DFT (r2SCAN) run on LiH2AsOF6 (space group #74), neutral Li monovacancy (VLi), supercell of 44 atoms finished: average outward displacement of the defect's nearest neighbors = 0.031 Å, maximum change in position of a host atom = 0.866 Å
DFT (r2SCAN) run on Si8C7Ge (space group #216), neutral Ge-on-Si antisite defect (GeSi) (3-fold site), supercell of 64 atoms finished: average outward displacement of the defect's nearest neighbors = 0.072 Å, maximum change in position of a host atom = 0.072 Å
DFT (r2SCAN) run on Ga2Al2AsSb3 (space group Pm), neutral Sb-on-As antisite (next to 1 Al and 3 Ga), 32-atom cell finished: average outward displacement of the defect's nearest neighbors = 0.129 Å, maximum change in position of a host atom = 0.155 Å
DFT (r2SCAN) run on Al2Mg6Sr (space group #123), neutral Al monovacancy (VAl), supercell of 72 atoms finished: average outward displacement of the defect's nearest neighbors = 0.017 Å, maximum change in position of a host atom = 0.071 Å
DFT (PBEsol) run on CuFeK2C6N6 (space group #2), neutral K monovacancy (VK), supercell of 32 atoms finished: average outward displacement of the defect's nearest neighbors = 0.139 Å, maximum change in position of a host atom = 0.686 Å
DFT (r2SCAN) run on Ga2Cu3NiHf2 (space group #156), neutral Ga monovacancy (VGa) (next to 6 Cu), supercell of 32 atoms finished: average outward displacement of the defect's nearest neighbors = -0.090 Å, maximum change in position of a host atom = 0.106 Å
r²SCAN+rVV10 run on WMo3S4Te4 (space group P-6m2), neutral S vacancy (next to 3 W), 48-atom cell finished: average outward displacement of the defect's nearest neighbors = -0.014 Å, maximum change in position of a host atom = 0.067 Å
DFT (r2SCAN) run on Ga4AlN4P (space group Imm2), neutral Al-on-P antisite, 50-atom cell finished: average outward displacement of the defect's nearest neighbors = 0.086 Å, maximum change in position of a host atom = 0.592 Å
DFT (r2SCAN) run on Hf3Ti3Ge2Si (space group P31m), neutral Ge-on-Ti antisite, 27-atom cell finished: average outward displacement of the defect's nearest neighbors = 0.015 Å, maximum change in position of a host atom = 0.131 Å
DFT (r2SCAN) run on PtPdAl (space group Pnma), neutral Al vacancy, 24-atom cell finished: average outward displacement of the defect's nearest neighbors = -0.017 Å, maximum change in position of a host atom = 0.063 Å
DFT (r2SCAN) run on RhIr9Nb2 (space group #123), neutral Ir monovacancy (VIr) (site 4 of 4), supercell of 48 atoms finished: average outward displacement of the defect's nearest neighbors = -0.026 Å, maximum change in position of a host atom = 0.100 Å
DFT (r2SCAN) run on ZrSc3O6 (space group #11), neutral O monovacancy (VO) (site 2 of 6), supercell of 40 atoms finished: average outward displacement of the defect's nearest neighbors = 0.002 Å, maximum change in position of a host atom = 0.031 Å
DFT (r2SCAN) run on TiAlNb2C4 (space group P-1), neutral Ti vacancy, 32-atom cell finished: average outward displacement of the defect's nearest neighbors = 0.083 Å, maximum change in position of a host atom = 0.156 Å
DFT (r2SCAN) run on AlMg4Ca5 (space group #123), neutral Al monovacancy (VAl), supercell of 40 atoms finished: average outward displacement of the defect's nearest neighbors = -0.015 Å, maximum change in position of a host atom = 0.152 Å
DFT (r2SCAN) run on NbGaBa2O6 (space group #123), neutral Ba monovacancy (VBa), supercell of 30 atoms finished: average outward displacement of the defect's nearest neighbors = 0.037 Å, maximum change in position of a host atom = 0.143 Å
r²SCAN+rVV10 run on Sn2Ge3SeTe4 (space group #8), neutral Te-on-Ge antisite defect (TeGe) (site 2 of 3), supercell of 30 atoms finished: average outward displacement of the defect's nearest neighbors = 0.214 Å, maximum change in position of a host atom = 0.439 Å
DFT (r2SCAN) run on Fe4Ni3 (space group P-1), neutral Fe vacancy (site 1 of 5), 28-atom cell finished: average outward displacement of the defect's nearest neighbors = -0.042 Å, maximum change in position of a host atom = 0.123 Å
DFT (r2SCAN) run on CuRu2Nb (space group #123), neutral Ru monovacancy (VRu), supercell of 32 atoms finished: average outward displacement of the defect's nearest neighbors = -0.013 Å, maximum change in position of a host atom = 0.092 Å
DFT (r2SCAN) run on Cu2AuSiS4 (space group #121), neutral Au monovacancy (VAu), supercell of 32 atoms finished: average outward displacement of the defect's nearest neighbors = -0.126 Å, maximum change in position of a host atom = 0.128 Å
DFT (r2SCAN) run on SnGaMgN3 (space group #9), neutral N monovacancy (VN) (next to 2 Ga, 1 Mg and 1 Sn), supercell of 36 atoms finished: average outward displacement of the defect's nearest neighbors = 0.016 Å, maximum change in position of a host atom = 0.205 Å
DFT (r2SCAN) run on Ge2C (space group #4), neutral Ge monovacancy (VGe) (next to 2 C), supercell of 24 atoms (remark: doubtful: the result may have an error that comes from the set-up or the analysis) finished: average outward displacement of the defect's nearest neighbors = 0.307 Å
DFT (r2SCAN) run on InAl7N8 (space group Cm), neutral Al vacancy (site 3 of 5), 32-atom cell finished: average outward displacement of the defect's nearest neighbors = 0.241 Å, maximum change in position of a host atom = 0.279 Å
DFT (r2SCAN) run on InCu4Sb (space group #216), neutral In-on-Cu antisite defect (InCu), supercell of 24 atoms finished: average outward displacement of the defect's nearest neighbors = 0.077 Å, maximum change in position of a host atom = 0.195 Å
DFT (r2SCAN) run on Ta3Ti2C5 (space group R-3m), neutral C vacancy (next to 3 Ta and 3 Ti), 40-atom cell finished: average outward displacement of the defect's nearest neighbors = 0.075 Å, maximum change in position of a host atom = 0.083 Å
DFT (r2SCAN) run on Pd2CaSiP (space group #107), neutral Si monovacancy (VSi), supercell of 25 atoms finished: average outward displacement of the defect's nearest neighbors = 0.127 Å, maximum change in position of a host atom = 0.159 Å
DFT (PBEsol) run on CoMo15 (space group #221), neutral Mo monovacancy (VMo) (site 4 of 4), supercell of 32 atoms finished: average outward displacement of the defect's nearest neighbors = -0.011 Å, maximum change in position of a host atom = 0.069 Å
DFT (r2SCAN) run on SnLaMg (space group #129), neutral Mg-on-Sn antisite defect (MgSn), supercell of 24 atoms finished: average outward displacement of the defect's nearest neighbors = -0.002 Å, maximum change in position of a host atom = 0.050 Å
DFT (PBEsol) run on Zr2VCo3 (space group R-3m), neutral Zr vacancy, 24-atom cell finished: average outward displacement of the defect's nearest neighbors = -0.081 Å, maximum change in position of a host atom = 1.267 Å
DFT (r2SCAN) run on Sc4Se3S (space group Cmmm), neutral Se vacancy (site 2 of 2), 32-atom cell finished: average outward displacement of the defect's nearest neighbors = -0.075 Å, maximum change in position of a host atom = 0.082 Å
DFT (PBEsol) run on GaPt2Fe (space group #139), neutral Pt-on-Ga antisite defect (PtGa), supercell of 32 atoms finished: average outward displacement of the defect's nearest neighbors = 0.004 Å, maximum change in position of a host atom = 0.102 Å
DFT (r2SCAN) run on Sc8CN3S3 (space group #166), neutral S-on-C antisite defect (SC), supercell of 60 atoms finished: average outward displacement of the defect's nearest neighbors = 0.190 Å, maximum change in position of a host atom = 0.191 Å
DFT (r2SCAN) run on La2Ir2Ni (space group C2/m), neutral Ir vacancy, 30-atom cell finished: average outward displacement of the defect's nearest neighbors = -0.004 Å, maximum change in position of a host atom = 0.103 Å